Computed values

When CdGaPSe (R3m) is calculated with vdW-DF2, the K_0 is 45 GPa. When the Zr-Ir-Ni-Sn compound ZrIrNiSn (R3m) ([11-20] axis strained by +2.4%, remaining dimensions unchanged) is calculated with TASK, the density of states within about 0.2 eV of the Fermi energy is 0.656 states/eV per atom and the average v_F is 3.576 10⁵ m/s. When KYbBr₃ (potassium ytterbium bromide) (Pm-3m) is calculated with hybrid DFT (HSE06), the polycrystalline Poisson's ratio ν (Hill average) is 0.282, the aggregate compressional wave velocity V_P is 3.025 km s⁻¹, the transverse elastic wave velocity in the polycrystal is 1.668 km s⁻¹ and the elastic-constant Debye temperature T_D is 167.8 K. When the Ni-Zn compound NiZn₇ (Fm-3m) (ε_biax = -1.2% in the (111) plane) is calculated with r2SCAN-L, the density of states within about 0.2 eV of the Fermi energy is 0.257 states/eV per atom. We ran DFT (PBEsol) on Y2Pt2In (P4/mbm) (+1.5% biaxial strain in the (001) plane) and found that its avg. in-plane stress (+ = tension) is 2.306 GPa. When Zr4O2SbS (P-6m2) (on the lattice of Zr4C2SbS) is calculated with DFT (r2SCAN), the mean nearest-neighbor separation is 2.458 angstrom and the avg. NN distance at the O site (6 neighbors) is 2.324 angstrom. When ZrPt₂Se₆ (zirconium platinum selenide) (C2/m) is calculated with r2SCAN+D3(BJ), the theoretical band gap is 0.59 eV. We ran hybrid DFT (HSE06) on BNT (C2/c) and found that its shortest Bi nearest-neighbor distance is 2.105 angstrom. We ran optB88-vdW on ZrTaSnTe6 (Cm) and found that its mean atomic volume is 32.3 Å3/atom. When the Sc-Ir-Pb compound Sc₂Ir₃Pb₂ (R3m) is calculated with hybrid DFT (HSE06), the heat of formation is -0.63 eV/atom. When BaCaZnP₂ (barium calcium zinc phosphide) (Cmc2₁) is calculated with PET-OMat-S (machine-learned potential), the K_0 is 48 GPa. We ran rVV10 on C₆FI₂N₃O₆ (C2) (pressurized to 2 GPa) and found that its mean atomic volume is 14.2 Å3/atom. We ran r2SCAN+D3(BJ) on PbH₃Cl (Cmc2₁) and found that its directionally averaged hole effective mass (harmonic mean) is 1.500 m_0. We ran HISS on silver gallium disulfide (R-3m) (+2.25% shear deformation between [11-20] and [1-100]) and found that its electron effective mass is 0.32 m_0. We ran hybrid DFT (HSE06) on LiZrRhGe (F-43m) (remark: without LO-TO splitting) and found that its maximum zone-center phonon frequency (no LO-TO splitting) is 409 cm^-1. We ran hybrid DFT (HSE06) on trinickel carbide (P6₃22) (ε_biax = +0.75% in the (10-10) plane) and found that its mean atomic volume is 9.6 Å3/atom.